Simulation summary

CaRh2GaSn (P4/nmm) by r²SCAN -> calculated band gap with SOC 0.00 eV